DFT results

At the r2SCAN on r2SCAN+rVV10 geometries level, a Br atom (in Br2Ti; bonded to Ti, and to W of the surface; one of 2 alike) of reacted TiBr4 (split into Br2Ti (on W) and 2 × Br (on W)) on adsorbate-free W (110) facet (adsorbed at a surface density of 0.88 × 10¹⁴ per cm²) (remark: other products may be lower) shows a Bader charge of Br (ground state) of -0.60 e, a Bader charge of Br (with the core hole, counting its charge) of -0.05 e and an adsorbate's gain of Bader electrons with the core hole (which overstates the charge transfer) of 0.65.